With HSE06 hybrid DFT, we obtain for monoclinic Ba2CdO2I2 (space group C2/m) a calculated band gap of 4.43 eV.